Simulation summary

## wurtzite gallium nitride, P_N–Cd_Ga, charge 0, spin 1/2, about Cs symmetry, nucleus: Ga with 3 N at 1.92 to 1.94 Å and 1 P at 2.22 Å, 2.22 Å from the atom with the most spin, mean of 2 alike
HSE06 results
remark: the isotropic part lacks core polarization
principal ⁶⁹Ga hyperfine value (smallest in size): -49.5 MHz
principal ⁶⁹Ga hyperfine value (middle in size): -53.7 MHz
principal ⁶⁹Ga hyperfine value (largest in size): -55.3 MHz